DFT results

According to HSE06, the point defect Re<sub>Al</sub> in wurtzite AlN (charge -1, spin 5/2, about C3v symmetry, nucleus: Al with 4 N at 1.85 to 1.90 Å, 3.02 Å from the atom with the most spin, mean of 9 alike) has a quadrupole coupling eQVzz/h of ²⁷Al of -3.84 MHz, a field-gradient asymmetry η of 0.50, a net spin on the atom (in its Voronoi cell) of 0.043 electrons, a net s spin on the atom (in its PAW sphere) of 0.002 electrons, a net p spin on the atom (in its PAW sphere) of 0.005 electrons and a net d spin on the atom (in its PAW sphere) of 0.007 electrons.
According to PBEsol on HSE06 geometries, Ca<sub>Al</sub>-La<sub>Al</sub> in α-Al<sub>2</sub>O<sub>3</sub> (charge 0, spin 1/2, about C1 symmetry, nucleus: Al with 6 O at 1.80 to 1.99 Å, 1.96 Å from the atom with the most spin) has a quadrupole coupling eQVzz/h of ²⁷Al of 4.00 MHz and a net spin on the atom (in its Voronoi cell) of -0.005 electrons.